Cr3S4-type FeTi2S4 in C2/m was studied in DFT-r2SCAN, where its field gradient Vzz (Fe) equals 11.5 ×10²¹ V/m², its field gradient's asymmetry (Fe) equals 0.44, its field gradient Vzz (Ti) equals -2.47 ×10²¹ V/m², its field gradient's asymmetry (Ti) equals 0.03, its quadrupole coupling size (Ti) equals 14.8 MHz and its highest NQR line (Ti) equals 3.16 MHz.
scandium nickel silicide (Sc2NiSi) in #38 was studied in DFT-r2SCAN, where its field gradient Vzz (Ni) equals 5.52 ×10²¹ V/m², its field gradient's asymmetry (Ni) equals 0.31, its quadrupole coupling size (Ni) equals 21.6 MHz, its highest NQR line (Ni) equals 11.0 MHz, its field gradient Vzz (Si) equals 2.69 ×10²¹ V/m² and its field gradient's asymmetry (Si) equals 0.05.
K2MnP2S6 in #14 was studied in r2SCAN+rVV10, where its field gradient Vzz (K) equals -1.10 ×10²¹ V/m², its field gradient's asymmetry (K) equals 0.31, its quadrupole coupling size (K) equals 1.61 MHz, its highest NQR line (K) equals 0.816 MHz, its field gradient Vzz (Mn) equals 1.97 ×10²¹ V/m² and its field gradient's asymmetry (Mn) equals 0.16.
Within DFT-r2SCAN, Sr3Ir4Ga2 intermetallic in #12 is found to have a field gradient Vzz (Ga) of 14.7 ×10²¹ V/m², a field gradient's asymmetry (Ga) of 0.26, a quadrupole coupling size (Ga) of 60.9 MHz and a highest NQR line (Ga) of 30.8 MHz.
Within r2SCAN+rVV10, Ag2HgGeSe3S in #8 is found to have a field gradient Vzz (Ag) of -7.76 ×10²¹ V/m², a field gradient's asymmetry (Ag) of 0.52, a field gradient Vzz (Ge) of -2.38 ×10²¹ V/m², a field gradient's asymmetry (Ge) of 0.42, a quadrupole coupling size (Ge) of 11.3 MHz and a highest NQR line (Ge) of 1.85 MHz.
Within DFT-r2SCAN, KBa2PaO5 in Immm is found to have a field gradient Vzz (K) of 2.26 ×10²¹ V/m², a field gradient's asymmetry (K) of 0.09, a quadrupole coupling size (K) of 3.29 MHz, a highest NQR line (K) of 1.65 MHz, a field gradient Vzz (Ba) of 11.0 ×10²¹ V/m² and a field gradient's asymmetry (Ba) of 0.67.
Within r2SCAN+rVV10, Ba2NiBiN in P4/mmm is found to have a field gradient Vzz (Ba) of 20.1 ×10²¹ V/m², a field gradient's asymmetry (Ba) of 0.08, a quadrupole coupling size (Ba) of 115 MHz, a highest NQR line (Ba) of 57.4 MHz, a field gradient Vzz (Ni) of -0.39 ×10²¹ V/m² and a field gradient's asymmetry (Ni) of 0.00.
Within DFT-r2SCAN, V3Rh4Pd intermetallic in #51 is found to have a field gradient Vzz (Pd) of -4.86 ×10²¹ V/m², a field gradient's asymmetry (Pd) of 0.20, a quadrupole coupling size (Pd) of 77.6 MHz and a highest NQR line (Pd) of 23.1 MHz.